First-principles data

Task: estimate the RPBE//rev-vdW-DF2 result for CH3CH2I* → CH3CHI* + H* on Ru(0001) precovered with 2.0 CH2CHCHCH2/nm² (cell cross-section 1.02 nm^2) (remark: only an estimate, as no saddle converged; the clean surface's value is doubtful; further bonds break past the saddle; the top lies below the separated reactants or products).
Answer: change in transition-state energy from the clean surface, with both energies relative to the gas 0.73 eV

Task: estimate the RPBE//rev-vdW-DF2 result for the elementary step CH3OH* → CH3* + OH* over Mo(110) in the presence of 4.5 preadsorbed N(CH3)2 species per nm² (cell cross-section 1.12 nm^2) (remark: the layer rearranges into a higher form than its reference, and a lower one may exist; only an estimate, as no saddle converged; it binds differently on the clean surface).
Answer: change in transition-state energy from the clean surface, with both energies relative to the gas 0.64 eV

Task: estimate the optB88-vdW//rev-vdW-DF2 result for BH3* dissociation into BH2* + H* on the Rh(211) surface at an acac coverage of 1.7 nm⁻² (1.78 nm² cell, acac: acetylacetonate) (remark: the same calculation in rev-vdW-DF2 missed its lab check on clean surfaces' barriers; the clean surface's cell may differ in width).
Answer: change in transition-state energy from the clean surface, with both energies relative to the gas -0.01 eV

Task: estimate the optB88-vdW//rev-vdW-DF2 result for HCOOH* dissociation into CHOH* + O* on the Ir(111) surface at an acac coverage of 1.9 nm⁻² (1.61 nm² cell, acac: acetylacetonate) (remark: the same calculation in rev-vdW-DF2 missed its lab check on clean surfaces' barriers; the clean surface's cell may differ in width).
Answer: change in transition-state energy from the clean surface, with both energies relative to the gas -0.04 eV